Computed values

formula & symmetry & functional & reaction energy for hydrolysis to HCl [eV per H₂O] \\
\hline
cubic SnK₂Cl₆ & Fm3̄m, #225 & r2SCAN+rVV10 & 0.48 \\